ωB97M-V//ωB97X-D3(BJ) predicts that the gas-phase dissociation CH2ClI⁻ (in loosely held pieces) → CH2I⁻ + Cl (remark: not checked against measurements) has a dissociation energy (T = 0 K) of 3.44 eV.

harmonic transition-state theory on RPBE//rev-vdW-DF2 predicts that the reaction SiH4* + Cl* → SiH3* + HCl* on Sc/Si-terminated ScSi(010) (axes c < a < b) (remark: the program warned about an electronic state; freeing the products takes more than this barrier; probably too high; no saddle, and the path may rise further; a reactant or product has no intact minimum) has a log10 of the forward reaction rate per site in s⁻¹ at unit coverages and 200 °C of -12.8, a log10 of the forward reaction rate per site in s⁻¹ at unit coverages and 300 °C of -8.1 and a log10 of the forward reaction rate per site in s⁻¹ at unit coverages and 400 °C of -4.7.

PBEsol gives Al(354) surface [#225] (unreconstructed, vicinal to (111)) (remark: not checked against measurements) a surface energy σ of 1.1 J/m^2. In experiments on Al (Fm-3m), the mean surface energy is 0.98 J/m².

ωB97M-V/SMD//B3LYP-D4 gives the transition state in the aqueous cleavage of the Y-O bond of Y(OH)F(H2O)-OY(OH)2(H2O) (a cluster model of Y2O3) by OH⁻ (3 further explicit waters, etchant at 1 mol/L, hydrolysis; at this point: Y-O breaks) a Wiberg bond index of the Y–O bond to the leaving group of 0.07, an intrinsic atomic orbital (IAO) charge on the Y center of 1.48 e and a q_IAO(leaving O) of -0.89 e.

ωB97M-V//ωB97X-D3(BJ) predicts that the gas-phase dissociation Si(tBu)Cl3⁺ → SiCl3 + tBu⁺ (remark: not checked against measurements) has a dissociation energy (T = 0 K) of 0.90 eV.

scalar-relativistic r²SCAN predicts that the S + Cd system (two neutral atoms in free space) (lowest electronic state found, relative to the separate atoms) (remark: not checked against measurements) has an interaction potential at an internuclear distance of 1.2 Å of 45.98 eV, an interaction potential at an internuclear distance of 1.3 Å of 29.81 eV, an interaction potential at an internuclear distance of 1.4 Å of 19.03 eV, an interaction potential at an internuclear distance of 1.5 Å of 11.74 eV, an interaction potential at an internuclear distance of 1.6 Å of 6.822 eV and an interaction potential at an internuclear distance of 1.8 Å of 1.420 eV.

r²SCAN+rVV10//rev-vdW-DF2 predicts that oxygen adatom layer on the NiAl(110) surface exposing both aluminum and nickel (0.94 nm² cell) (remark: not checked against measurements; the surface itself rearranges) has an average formation energy per adsorbate at a coverage of 10.7 nm⁻², relative to gas-phase O₂ of -3.59 eV, an average formation energy per adsorbate at a coverage of 12.8 nm⁻², relative to gas-phase O₂ of -3.55 eV and an average formation energy per adsorbate at a coverage of 13.8 nm⁻², relative to gas-phase O₂ of -3.47 eV.

RPBE gives O₂Si [#152] (α-quartz structure, in tension along [10-11], other stresses relaxed) (remark: not checked against measurements; the indices depend on the axes' setting, which may be turned 180° about c from the usual one) an engineering strain at the peak of the tensile stress–strain curve of 28.6 %.

unimolecular rate theory on CCSD(T)//PBE0-D3(BJ) gives gaseous CHCCHCCF2 (10 Pa in 100 Pa of N2) (remark: the same calculation in ωB97M-V missed its lab check on main-group rates; faster routes may be missing) a log k upper limit (base 10, k in s⁻¹) for total one-step unimolecular decomposition at 100 °C of -31.9, a log k upper limit (base 10, k in s⁻¹) for total one-step unimolecular decomposition at 200 °C of -21.6, a log k upper limit (base 10, k in s⁻¹) for total one-step unimolecular decomposition at 300 °C of -14.8, a log k upper limit (base 10, k in s⁻¹) for total one-step unimolecular decomposition at 400 °C of -10.1 and a T at which k_uni,max = 0.01 s⁻¹ (upper bound, all one-step unimolecular decomposition channels) of 685 °C.

PBEsol predicts that Mo(322) surface [#229] (unreconstructed, vicinal to (211)) (remark: not checked against measurements) has a work function Φ of 4.1 eV. Measurements on Mo (Im-3m) find a work function of 4.28 eV (contact potential).

ωB97M-V//r²SCAN+rVV10 predicts that SF₄/anatase-TiO₂(101), clean surface (coverage 0.86 per nm², reacted: split into SF3 (on O) and F (on Ti), 1 S-F bond opened) (remark: not checked against measurements) has an adsorption energy with surface reaction, referenced to the gas-phase molecule (exothermic negative) of -1.09 eV.

HSE06 (partly with r²SCAN force constants) + T-matrix and Boltzmann transport predicts that a B-on-P substitution in ZB InP (charge -2, no free-carrier scattering) (remark: the same calculation in r2SCAN missed its lab check on dopants that give free carriers; the defect's scattering is probably a little low) has a lattice thermal conductivity at 300 K for a defect concentration of 1 × 10¹⁷ cm⁻³ of 71.6 W m-1 K-1, a kL (300 K, defect conc. 1e18 cm⁻³) of 71.0 W m-1 K-1, a phonon thermal conductivity at 300 K and a defect density of 1 × 10¹⁹ cm⁻³ of 65.6 W m-1 K-1, a kph (300 K, defect conc. 1e20 cm⁻³) of 44.0 W m-1 K-1 and a phonon thermal conductivity at 300 K and a defect density of 1 × 10²¹ cm⁻³ of 22.2 W m-1 K-1.

r²SCAN+rVV10 gives the reaction Al (adatom) + Si (top layer) → Al (top layer) + Si (adatom) (incorporation of an adatom) on clean Si(001)-(2×1) surface, εxx = εyy = −1.5% (2.29 nm² cell) an average bond length between the Al adatom and the host atoms of 2.56 Å and a d_avg(Al–host) for the bonds of top-layer Al of 2.44 Å.

PBE0-D3(BJ)//ωB97X-D3(BJ) gives the gas-phase dissociative electron attachment e⁻ + PCl2(OiPr) → PCl2 + OiPr⁻ (remark: not checked against measurements) a thermodynamic energy threshold E_thr at 0 K of 1.99 eV.

HSE06 predicts that polar o-HfO₂ co-doped on the cation sublattice with La (12.5%) and W (6.25%) (stress-free, one quasi-random Hf26La4W2O64 cell) (remark: not checked against measurements) has a calculated energy gap (counting any defect levels) of 4.0 eV.

RPBE predicts that Cu on Rh's site in Rh [Fm-3m] (remark: the same calculation in PBEsol missed its lab check) has an Ω_rel of -1.3 Å³, a dE_f/dε for biaxial strain in the (111) plane, tension positive of 28 meV/% and a strain coefficient of the formation energy for uniaxial stress along [100], tension positive of 8 meV/%.